Calculated properties

GaAlN2 (I-42d), (110) surface, ending in GaAlN2 over GaAlN2 by r2SCAN -> outer atoms move out from slab middle (N) 0.00 Å, outer atoms move out from slab middle (Al) -0.20 Å, outer atoms move out from slab middle (Ga) -0.20 Å